Computed values

Crystal  Symmetry  Theory  Result  experiment
tetragonal Ba4OF6  P42/nmc  r²SCAN  shear modulus 20.8 GPa; elastic modulus (E) 55.5 GPa; negative ratio of transverse to axial strain 0.34; ρ_calc 4.76 g/cm3; bulk modulus 56.6 GPa; A^U 0.10  -
rhombohedral intermetallic YRh3  R-3m  HSE  computed bandgap energy 0.0 eV  YRh3 (CeNi3 type, P63/mmc): band gap = 0 eV (a metal, no gap)